compound & space group & system & theory & remark & result & observed \\
\hline
SnGe$_{3}$ & P$\bar{6}$m2 & - & RPBE & - & volume 27.9 Å³/atom & - \\
W$_{2}$Se$_{3}$Te & Cm & - & rVV10 & doubtful & hole mass (harmonic mean over directions) 1.003 m_e & - \\
WMoCo$_{6}$ & P$\bar{6}$m2 & +1.8% [1$\bar{1}$00]/[0001] shear strain & EAM (force field) & - & energy relative to the unstrained cell 0.223 meV/atom; shear stress 0.369 GPa & - \\
HfTa2VSi4 & Pmm2 & - & PET-MAD-S 1.6 (machine-learned potential) & doubtful: it relaxed to a cell whose proportions differ from the given one's by over 8% & lowest optical phonon at the zone centre (negative if imaginary) -58.85 cm⁻¹ & - \\
VMnAl$_{2}$B$_{2}$ & Amm2 & (001) plane strained biaxially by +2% & DFT-PBEsol & - & longest distance from B to its first shell of neighbours 1.739 Å; strain normal to the (001) plane -1.718 % & - \\
Pt$_{5}$PdGe$_{2}$Si & Amm2 & pressure: 9 GPa & DFT (r2SCAN) & - & volume 14.5 Å³/atom & - \\
MgCdZn$_{2}$O$_{4}$ & Amm2 & uniaxial strain ε = -0.8% along [010] & DFT-PBEsol & - & computed smallest direct gap 0.674 eV & - \\
WTaS3Te & P3m1 & - & DFT (LDA) & - & density of states within about 0.2 eV of the Fermi level 0.428 states/eV per atom & - \\
YScTa2O8 & C2 & +6.75% shear strain between [100] and [010] & DFT (LDA) & - & computed band gap 3.79 eV & - \\
ZnO & F-43m & - & DFT-PBE & doubtful & mean electronic relative permittivity 6.100 & ZnO (P63mc): electronic permittivity 3.7 \\
ScFe$_{5}$Sn$_{2}$C$_{2}$ & I4/mmm & - & DFT (r2SCAN) & not the ground state; doubtful: it includes the strain energy of another functional's geometry & formation energy 0.06 eV/atom & - \\
rutile TiO2 & P42/mnm & at 6 GPa & SCAN & - & computed smallest direct gap 2.215 eV & TiO2 (rutile, P42/mnm) at ambient pressure: smallest direct gap 3.2 eV \\